According to mBEEF, monoclinic Co2Ge3 (C2/c, no. 15) (remark: doubtful: it includes the strain energy of another functional's geometry) has a formation energy per atom of -0.13 eV atom⁻¹. According to HSE06+D3(BJ), monoclinic Hf2S5Te3Zr2 (Pm, no. 6) (remark: doubtful: it includes the strain energy of another functional's geometry) has a formation energy per atom of -1.50 eV atom⁻¹.